First-principles data

Task: estimate the r²SCAN+rVV10 on rescaled rev-vdW-DF2 geometries result for B at a subsurface interstitial site of the Si-terminated C49-TiSi$_{2}$(021) surface (axes a < c < b, 1.2 B atoms/nm², most stable site up to 2.37 Å deep) (remark: the same calculation in rev-vdW-DF2 missed its lab check on pure metals; the real surface would probably be partly covered by its own adatoms; metastable, as a structure with a displaced host atom lies lower).
Answer: ΔE$_{abs}$ for BH$_{3}$(g) → B(abs) + 3/2 H$_{2}$(g) (negative if exothermic) 0.54 eV and energy relative to adsorbed B 1.33 eV

Q: What does rev-vdW-DF2 give for subsurface interstitial S under the Si/Ti-terminated Ti5Si3(0001) surface (2.1 S atoms/nm², most stable site up to 2.15 Å deep) (remark: this method missed its lab check on pure metals)?
A: The energy of absorption of sulfur with respect to gaseous H$_{2}$S minus H$_{2}$ (negative when exothermic) is -3.05 eV and the energy relative to adsorbed S is 0.13 eV.

Task: estimate the rev-vdW-DF2 result for a subsurface H interstitial at the Rh(211) stepped surface (1.4 H nm⁻², minimum-energy subsurface site no deeper than 2.15 Å) (remark: this method missed its lab check on pure metals).
Answer: E$_{abs}$(H) vs. ½ H$_{2}$(g) (exothermic if < 0) 0.22 eV and energy relative to adsorbed H 0.81 eV

Task: estimate the rev-vdW-DF2 result for P absorbed interstitially just under the (110) surface of Mo (1.8 P nm⁻², minimum-energy subsurface site no deeper than 2.15 Å) (remark: this method missed its lab check on pure metals; metastable, as a structure with a displaced host atom lies over 1 eV lower).
Answer: ΔE$_{abs}$ for PH$_{3}$(g) → P(abs) + 3/2 H$_{2}$(g) (negative if exothermic) 4.02 eV and energy relative to adsorbed P 6.48 eV

Q: What does RPBE on rescaled rev-vdW-DF2 geometries give for F absorbed interstitially just under the (10$\bar{1}$1) surface of Ru (1.5 F nm⁻², minimum-energy subsurface site no deeper than 2.15 Å) (remark: the same calculation in rev-vdW-DF2 missed its lab check on pure metals)?
A: The absorption energy E$_{abs}$ of F referenced to HF(g) − 1/2 H$_{2}$(g) (negative when exothermic) is 6.36 eV and the energy relative to adsorbed F is 6.65 eV.

Q: What does rev-vdW-DF2 give for P absorbed interstitially just under the Si-terminated PtSi(011) surface (with b < a < c, P loading of 1.3 atoms/nm², energetically preferred site 2.37 to 4.73 Å deep) (remark: this method missed its lab check on pure metals; metastable, as a structure with a displaced host atom lies lower)?
A: The ΔE$_{abs}$ for PH$_{3}$(g) → P(abs) + 3/2 H$_{2}$(g) (negative if exothermic) is 2.87 eV and the energy relative to adsorbed P is 3.15 eV.

Task: estimate the rev-vdW-DF2 result for interstitial hydrogen just below the Si/Ti-terminated (210) surface of TiSi (axes b < c < a, 1.0 H atoms/nm², most stable site up to 2.15 Å deep) (remark: this method missed its lab check on pure metals).
Answer: E$_{abs}$(H) vs. ½ H$_{2}$(g) (exothermic if < 0) -0.17 eV and energy relative to adsorbed H 0.08 eV

Q: What does BEEF-vdW on rescaled rev-vdW-DF2 geometries give for subsurface interstitial C under the Ni/Si-terminated NiSi(010) surface (axes b < a < c, 1.7 C atoms/nm², most stable site 2.15 to 4.3 Å deep) (remark: the same calculation in rev-vdW-DF2 missed its lab check on pure metals; metastable, as a structure with a displaced host atom lies lower)?
A: The absorption energy (C referenced to gas-phase CH$_{4}$ − 2 H$_{2}$, negative = exothermic) is 3.79 eV and the energy relative to adsorbed C is 1.97 eV.

Task: estimate the rev-vdW-DF2 result for S absorbed interstitially just under the Si-terminated NbSi$_{2}$(10$\bar{1}$2) surface (1.0 S nm⁻², minimum-energy subsurface site no deeper than 2.15 Å) (remark: this method missed its lab check on pure metals; a host atom moved far off its site; metastable, as a structure with a displaced host atom lies over 1 eV lower).
Answer: energy of absorption of sulfur with respect to gaseous H$_{2}$S minus H$_{2}$ (negative when exothermic) 2.75 eV and energy relative to adsorbed S 4.98 eV

Q: What does BEEF-vdW on rescaled rev-vdW-DF2 geometries give for subsurface interstitial N under the Cu(110) surface (1.8 N atoms/nm², most stable site up to 2.15 Å deep) (remark: the same calculation in rev-vdW-DF2 missed its lab check on pure metals; a host atom moved far off its site)?
A: The ΔE$_{abs}$ for NH$_{3}$(g) → N(abs) + 3/2 H$_{2}$(g) (negative if exothermic) is 2.58 eV and the energy relative to adsorbed N is 0.54 eV.

Task: estimate the rev-vdW-DF2 result for P occupying an interstitial site under the Si-terminated (10$\bar{1}$1) surface of hex-MoSi$_{2}$ (energetically most favourable site 2.15–4.3 Å into the slab, at 1.4 P atoms per square nanometre) (remark: this method missed its lab check on pure metals; metastable, as a structure with a displaced host atom lies over 1 eV lower).
Answer: ΔE$_{abs}$ for PH$_{3}$(g) → P(abs) + 3/2 H$_{2}$(g) (negative if exothermic) 4.14 eV and energy relative to adsorbed P 5.52 eV

Task: estimate the BEEF-vdW on rescaled rev-vdW-DF2 geometries result for O absorbed interstitially just under the Al-terminated Al$_{3}$Ta(110) surface (energetically most favourable site 2.15–5 Å into the slab, at 1.4 O atoms per square nanometre) (remark: the same calculation in rev-vdW-DF2 missed its lab check on pure metals).
Answer: energy of absorption of oxygen with respect to gaseous H$_{2}$O minus H$_{2}$ (negative when exothermic) 0.81 eV and energy relative to adsorbed O 2.34 eV

Task: estimate the RPBE on rescaled rev-vdW-DF2 geometries result for O absorbed interstitially just under the Sc-terminated ScSi(010) surface (cell axes with c < a < b, O density 1.7 nm⁻², best site 2.15 to 4.3 Å into the slab) (remark: the same calculation in rev-vdW-DF2 missed its lab check on pure metals; run without spin, though it may be magnetic).
Answer: energy of absorption of oxygen with respect to gaseous H$_{2}$O minus H$_{2}$ (negative when exothermic) -0.74 eV and energy relative to adsorbed O 0.48 eV